Calculated properties

Formula & System & Theory & Remark & Shortest W-Rh distance from the solute [Å] & W solute charge from Bader analysis [e] & Voronoi volume of the W solute [Å3] \\
\hline
tungsten at the coherent Rh(111)//Ru(0001) interphase boundary & lowest-energy site, 1 solute atom per 0.75 nm², 1:1 coincidence of surface unit cells, 0° in-plane rotation, Ru strained by -0.6% and -0.6% & r²SCAN & an idealized interface, with no sites tried inside the Ru & 2.65 & 1.16 & 13.5 \\